Q: What does DFT (r2SCAN) give for CuRh2Zr3 in Cmmm?
A: The real part ε1 of the complex permittivity for 633 nm light is -8.6 and the imaginary permittivity ε″ at 633 nm is 13.

Q: What does DFT (r2SCAN) give for GaNi6Y2 in C2/m?
A: The real part ε1 of the complex permittivity for 633 nm light is -4.1 and the imaginary permittivity ε″ at 633 nm is 18.

Q: What does r2SCAN shifted to the HSE06 gap give for Ca2SrS3 in P-3m1?
A: The direct absorption onset at α = 1 μm⁻¹ is 4.16 eV, the theoretical blueshift of the absorption onset from the bandgap is 0.77 eV, the direct absorption onset at α = 10 μm⁻¹ is 4.27 eV, the 589 nm absorption coefficient due to k-conserving transitions is 0.00 per μm and the ideal PCE at 0.5 μm absorber thickness (direct transitions only) is 0.0 %.

Task: estimate the DFT (r2SCAN) result for GaCu4Eu in Cmmm.
Answer: Eu 5d orbital occupancy per atom 2.1, occupied Eu 5d band centre relative to EF -2.87 eV, Eu 4f orbital occupancy per atom 6.8, occupied Eu 4f band centre relative to EF -0.33 eV, Cu 3d orbital occupancy per atom 9.7 and occupied Cu 3d band centre relative to EF -3.13 eV

Task: estimate the DFT (r2SCAN) result for the Mössbauer hyperfine parameters of 119Sn in SnZnSc in P6_3/mmc.
Answer: isomeric shift of Sn referred to CaSnO3 or SnO2 1.73 mm/s, quadrupole splitting (QS) at the Sn site 0.00 mm/s, Vzz(Sn) -0.047 ×10²¹ V/m² and η of the EFG at Sn 0.00

Q: What does DFT (r2SCAN) give for MoMgB4 in P6/mmm?
A: The bare plasma frequency ωpl is 5.01 eV, the Fermi-surface rms average of vF is 7.41 ×10⁵ m/s, the electrical resistivity times electron MFP is 14.7 ×10⁻¹⁶ Ω m², the smallest principal plasma frequency is 3.27 eV, the max. plasma freq. is 5.68 eV and the resistivity–mean free path product along the best axis is 11.5 ×10⁻¹⁶ Ω m².

Q: What does DFT (r2SCAN) give for GaPt4Sb in P4/mmm?
A: The E_f is -0.44 eV atom⁻¹.

Q: What does DFT (r2SCAN) give for Ni2ScSb2 in P4/nmm?
A: The lightness in the CIE L*a*b* color space is 76, the CIELAB a* (+ red, − green) is -1, the CIELAB yellow-blue coordinate b* is 6 and the metric chroma C*ab is 7.

Q: What does hybrid DFT (HSE06) give for fluorite-type ytterbium dihydride?
A: The theoretical electronic band gap is 0.00 eV.

Q: What does DFT (r2SCAN) give for ZrSrSi3O9 in P-6c2?
A: The energy above the convex hull is 10 meV atom⁻¹, the atomization energy per atom is 6.63 eV atom⁻¹ and the mass density is 3.52 g/cm³.

Task: estimate the DFT (r2SCAN) result for Ba2Rh5B4 in Fmmm.
Answer: electronic DOS at the Fermi energy 0.44 per eV per atom

Task: estimate the DFT (r2SCAN) result for Cu9Mn3Gd2P7 in P-6.
Answer: mean Bader charge on gadolinium atoms 1.64 e, mean Bader charge on manganese atoms 0.99 e, mean Bader charge on copper atoms 0.18 e and mean Bader charge on phosphorus atoms -1.13 e

Task: estimate the DFT (r2SCAN) result for YCaF5 in C2/c.
Answer: cell volume per atom 12.6 Å^3/atom

Q: What does DFT (r2SCAN) give for Zn5AuZr4 in C2/m?
A: The shear modulus G is 52.5 GPa, the Young's modulus is 137 GPa, the Poisson's coefficient ν is 0.31, the mass density is 8.25 g/cm³, the K is 117 GPa and the universal anisotropy is 0.91.

Q: What does DFT (r2SCAN) give for SnPd6Fe in P4/mmm?
A: The electronic DOS at the Fermi energy is 0.55 per eV per atom.

Task: estimate the DFT (r2SCAN) result for platinum trifluoride (PtF3) in R-3.
Answer: energy above the convex hull 26 meV atom⁻¹, atomization energy per atom 3.40 eV atom⁻¹, mass density 7.83 g/cm³ and energy of formation including the spin-orbit interaction -1.338 eV atom⁻¹